Calculated properties

Crystal  Space group  Functional  Computed E_gap [eV]
monoclinic PaSe2I2  C2/m  r2SCAN+rVV10  0.20